{"compound": "Ge(100)-(2×1), with one OH and one H on each dimer, and every OH on the same side of the row", "system": "surface O atom (bonded to Ge, and to Si of the adsorbate; 0.1 Å above the adsorbate-free surface's top heavy atom) beside the adsorbed product of the step O-H* + SiH2Cl2 → O-SiH2Cl* + HCl, coverage 0.78 per nm²", "method": "r2SCAN+rVV10", "remark": "the product may have lower forms", "O–Ge bond length [Å]": 1.81, "O–Si bond length to the adsorbate [Å]": 1.61}